Ti segregated to the Σ11 (113)[1-10] symmetric tilt GB in face-centred cubic Rh, number of solute atoms per unit GB area = 1.19 nm⁻² | DFT (PBEsol) (remark: the same calculation in r2SCAN missed its lab check) | solute segregation energy from its most stable site in bulk Rh to the most favourable segregation site (negative for exothermic segregation) -0.06 eV